Within r2SCAN+SOC, a Ge atom occupying an As lattice site (site 2 of 3) in ordered InP0.2As0.6Sb0.2 in C2 (1 in every 9 substituted) (remark: doubtful: it includes the strain energy of another functional's geometry) is found to have a substitutional energy of 1.43 eV.

Within MACE-MPA-0 (machine-learned potential), a P atom occupying a S lattice site in GaAg2CaS4 in I-42m (1 in every 16 substituted) is found to have a substitutional energy of 1.60 eV.

Within r²SCAN, a S atom occupying a Te lattice site (site 3 of 3) in Zr2HfSe3Te3 in P3m1 (1 in every 12 substituted) (remark: doubtful: it includes the strain energy of another functional's geometry) is found to have a substitutional energy of -1.22 eV.

Within MACE-MPA-0 (machine-learned potential), an Al atom occupying a Ga lattice site in GaRh4Sc3 in R-3m (1 in every 4 substituted) is found to have a substitutional energy of -0.44 eV.

Within LDA, an Al atom occupying a Ga lattice site (5-fold site) in Ga6Pu in P4/nbm (1 in every 24 substituted) (remark: not the ground state; doubtful: it includes the strain energy of another functional's geometry) is found to have a substitutional energy of 0.25 eV.

Within SOGGA, a Zr atom occupying an Y lattice site in Pd6YLa in P4/mmm (1 in every 4 substituted) (remark: doubtful) is found to have a substitutional energy of -0.21 eV.

Within HSE06, a N atom occupying an O lattice site (site 4 of 8) in ordered Mg0.375Cd0.25Zn0.375O in Cm (1 in every 16 substituted) (remark: doubtful: it includes the strain energy of another functional's geometry) is found to have a substitutional energy of 5.77 eV.

A F atom occupying a B lattice site (site 3 of 3) in hP12-WB2 (1 in every 32 substituted) was studied in HSE06, where its substitutional energy equals 2.04 eV.

Within MACE-MPA-0 (machine-learned potential), a Zn atom occupying a Ni lattice site (site 2 of 3) in Ni3Pd3Fe2 in Pmmm (1 in every 12 substituted) is found to have a substitutional energy of -0.31 eV.

A Li atom occupying a Mg lattice site in GaMg2 in P6_3/mmc (1 in every 36 substituted) was studied in WC (remark: doubtful: it includes the strain energy of another functional's geometry), where its substitutional energy equals -0.17 eV.

Within PBEsol, a vanadium atom occupying a Nb lattice site in L12 Ru3Nb in Pm-3m (1 in every 8 substituted) is found to have a substitutional energy of 0.26 eV.

Within r²SCAN, a Sb atom occupying a Sn lattice site in a sheet of SnInTe (1 in every 8 substituted) is found to have a substitutional energy of 0.54 eV.

Within LDA, a Zn atom occupying an Al lattice site (next to 4 P) in Al4NP3 in Amm2 (1 in every 24 substituted) (remark: doubtful: it includes the strain energy of another functional's geometry) is found to have a substitutional energy of 1.50 eV.

An Au atom occupying a Hg lattice site (site 2 of 2) in Hg3SnSe4 in I-42m (1 in every 12 substituted) was studied in r²SCAN, where its substitutional energy equals 0.48 eV.

A Cd atom occupying a Ga lattice site in orthorhombic Ga2Se3 (1 in every 18 substituted) was studied in r2SCAN+rVV10, where its substitutional energy equals 0.71 eV.

Within LDA, a Ge atom occupying a Pb lattice site in PbY3C in Pm-3m (1 in every 8 substituted) (remark: doubtful: it includes the strain energy of another functional's geometry) is found to have a substitutional energy of 0.38 eV.

Within PBEsol, a Cl atom occupying an O lattice site (site 1 of 2) in NbScMg2O6 in R3 (1 in every 24 substituted) is found to have a substitutional energy of 4.38 eV.

Within r²SCAN, Ge substituting for As in In3AsSSe2 in Pmn21 (1 in 4) is found to have a substitutional energy of 1.39 eV.

A Cl atom occupying a Si lattice site in C40 CrSi2 (1 in every 18 substituted) was studied in SevenNet-0+D3(BJ) (machine-learned potential) (remark: doubtful), where its substitutional energy equals 2.85 eV.

A Sn atom occupying an In lattice site in InZr3C in Cmcm (1 in every 6 substituted) was studied in r2SCAN-L (remark: doubtful: it includes the strain energy of another functional's geometry), where its substitutional energy equals -0.62 eV.

Within OFR2, a Sb atom occupying a Pt lattice site (site 1 of 2) in Pt3SnSe8 in C2/m (1 in every 6 substituted) (remark: doubtful: it includes the strain energy of another functional's geometry) is found to have a substitutional energy of 1.02 eV.

Within r²SCAN, a Cr atom occupying a Mo lattice site (site 2 of 4) in Mo7V in P4/mmm (1 in every 28 substituted) is found to have a substitutional energy of 0.58 eV.

An Al atom occupying a Ge lattice site in Ba5Ge2Bi in Fmmm (1 in every 8 substituted) was studied in LDA (remark: doubtful: it includes the strain energy of another functional's geometry), where its substitutional energy equals 1.34 eV.

S substituting for As in chalcopyrite CdSiAs2 in I-42d (1 in 16) was studied in r²SCAN, where its substitutional energy equals 0.45 eV.

A Ga atom occupying a B lattice site in Rh4YB4 in P4_2/nmc (1 in every 16 substituted) was studied in PBEsol, where its substitutional energy equals 0.35 eV.

Zn substituting for Al (site 2 of 3) in La2Ir3CuAl4 in C222 (1 in 12) was studied in PET-OMAD-S (machine-learned potential), where its substitutional energy equals 0.81 eV.

Ni substituting for Pt in Zr3Pt2AuAl3 in P31m (1 in 6) was studied in mBEEF (remark: doubtful: it includes the strain energy of another functional's geometry), where its substitutional energy equals 1.64 eV.

Within MS-B86bl, a Mg atom occupying a Ca lattice site in Ti2CaO4 in Cmcm (1 in every 6 substituted) (remark: doubtful: it includes the strain energy of another functional's geometry) is found to have a substitutional energy of 1.32 eV.

A Zr atom occupying a Nb lattice site in NbTa2CN2 in P3m1 (1 in every 4 substituted) was studied in MS0 (remark: doubtful: it includes the strain energy of another functional's geometry), where its substitutional energy equals 0.24 eV.

A Ta atom occupying an Y lattice site (13-fold site) in ZnCo2Y6 in Immm (1 in every 24 substituted) was studied in r²SCAN, where its substitutional energy equals 1.07 eV.

Within BEEF-vdW, a Ni atom occupying a Cu lattice site in CuHf3 in P4/mmm (1 in every 8 substituted) (remark: doubtful: it includes the strain energy of another functional's geometry) is found to have a substitutional energy of -0.60 eV.

A P atom occupying an O lattice site in CoPtO2 in R-3m (1 in every 14 substituted) was studied in PBEsol, where its substitutional energy equals 3.00 eV.